{"compound": "gold indium gallium antimonide Au₃InGaSb", "system": "(100) slab, thickness ≈ 8 Å, indices referred to the ordered cell, Cd substituted for the outermost In", "method": "r2SCAN", "work function Φ [eV]": 4.28}